DFT results

optB88-vdW run on La2Ni4CuSi3 (P-4m2, #115) finished: density of states within about 0.2 eV of the Fermi level = 0.703 states/eV per atom
r2SCAN run on Zr3Ta5N8 (Amm2, #38), keeping the Ta5Nb3N8 lattice finished: mean distance to the nearest neighbour = 2.193 Å, mean distance from the Zr site to its 6 nearest neighbours = 2.223 Å
PBEsol run on Ag2GeS3 (Cc) finished: mean electron effective mass = 0.09 electron masses
r2SCAN run on Cd3ZnS4 (R-3m, #166), 4 GPa finished: median energy of the optical transitions = 5.223 eV
r2SCAN run on TaW2Ti4Nb2 (C2/m) finished: density of states within about 0.2 eV of the Fermi level = 1.330 states/eV per atom
HSE06+D3 run on C5N4 (R3c) finished: calculated band gap = 7.7 eV
LDA run on HfFePd6 (P4/mmm, #123), -1.6% (001) biaxial strain finished: net magnetic moment = 0.5 μB per atom
rev-vdW-DF2 run on ZrSnSSe3 (Cm, #8), -0.8% (100) biaxial strain finished: volume = 26 Å³ per atom
MACE-MPA-0 (machine-learned potential) run on Fe3Ni2 (P4/mmm, #123), uniaxial strain ε = +1.6% along [100] finished: volume = 12 Å³ per atom
PET-OMat-S (machine-learned potential) run on HgPbZn2Te4 (C2/m, #12) finished: formation energy = -0.2 eV per atom
MACE-MPA-0 (machine-learned potential) run on CoAg7 (I4/mmm, #139) finished: bulk modulus = 90 GPa
LAK run on SbS2 (C2/m, #12) (remark: doubtful: it includes the strain energy of another functional's geometry) finished: formation energy = -0.3 eV per atom
DD-r²SCANH run on Ba2MgSeO6 (Fm-3m) finished: onset of strong absorption (10 per μm) = 5.338 eV, reflectance at 589 nm = 10.10 %, refractive index at 589 nm = 1.932, extinction coefficient at 589 nm = 0.000, refractive index at 193 nm = 1.996, extinction coefficient at 193 nm = 0.160
HSE06 run on Ti3TaIn2C2 (P3m1, #156) finished: density of states within about 0.2 eV of the Fermi level = 0.230 states/eV per atom, shear modulus (Hill average) = 115.3 GPa, Young's modulus (Hill average) = 278.2 GPa, elastic constant C11 = 333.0 GPa, elastic constant C12 = 83.81 GPa, elastic constant C13 = 77.00 GPa
SCAN run on bcc elemental tin finished: density of states within about 0.2 eV of the Fermi level = 0.543 states/eV per atom, mean Fermi velocity = 15.61 10⁵ m/s
HSE06 run on BaLuAgS3 (Cmcm, #63), -1% (001) biaxial strain finished: calculated band gap = 2.5 eV
HSE06 run on Cd2Zn3Te2O3 (P1) finished: calculated band gap = 0.9 eV
r²SCAN+SOC run on Hf2Ti2IrCu (P4/mmm, #123), -3.6% (001) biaxial strain finished: density of states within about 0.2 eV of the Fermi level = 0.462 states/eV per atom, energy relative to the unstrained cell = 31.41 meV/atom, mean in-plane stress, positive in tension = -8.520 GPa
PBEsol run on CaZn7O12 (Im-3, #204), +3% (001) biaxial strain finished: density of states within about 0.4 eV of the Fermi level = 0.889 states/eV per atom, energy relative to the unstrained cell = 9.360 meV/atom, mean in-plane stress, positive in tension = 4.704 GPa
r2SCAN run on Mg2Cd3Se3Te2 (R3m, #160) finished: mean electron effective mass = 0.13 electron masses
SevenNet-0 (machine-learned potential) run on Cu2GeSeTe2 (Cmc21, #36) finished: shear modulus (Hill average) = 7.09 GPa, Young's modulus (Hill average) = 20.24 GPa, Poisson's ratio (Hill average) = 0.428, longitudinal speed of sound in a polycrystal = 3.126 km/s, transverse speed of sound in a polycrystal = 1.112 km/s, elastic Debye temperature = 127.3 K
PBEsol run on KFeO6Br (P312), at 5 GPa finished: net magnetic moment = 0.2 μB per atom
r2SCAN run on cubic double perovskite barium yttrium niobate, +0.8% (001) biaxial strain (remark: doubtful) finished: hole mass (harmonic mean over directions) = 1.464 m_e
vdW-DF run on SrAu2 (P6/mmm, #191) finished: elastic Debye temperature = 138.6 K
LDA (VWN) run on Mn3FePt2 (P4/mmm, #123) finished: density of states within about 0.2 eV of the Fermi level = 0.976 states/eV per atom, spin polarisation near the Fermi level = 41.67 %, largest spin moment on one atom = 3.440 μB
AM05 run on Cs2NaMnH6 (P-3m1, #164), parallel (FM) spin order finished: largest spin moment on one atom = 1.595 μB
LDA run on TaW2Mo5 (I4/mmm, #139) finished: calculated band gap = 0.0 eV
PBEsol run on TaSi3C2Ge2 (P-4m2, #115) finished: formation energy = 0.1 eV per atom
revPBE0 run on InB3N4 (Cm, #8) finished: calculated smallest direct gap = 2.633 eV
r2SCAN run on Ga7N5P2 (I-4m2, #119), uniaxial strain ε = +2% along [001] finished: volume = 14 Å³ per atom
PET-OMat-S (machine-learned potential) run on H4MnAs3NS6 (R3) finished: formation energy = -0.3 eV per atom
PBEsol run on Zr3Co3Zn2Hg (Amm2), Amm2 order with 50% unlike pairs finished: density of states within about 0.4 eV of the Fermi level = 0.878 states/eV per atom, spin polarisation near the Fermi level = -3.83 %, largest spin moment on one atom = 0.361 μB, energy relative to the Amm2 order with 33% unlike pairs = 4.562 meV/atom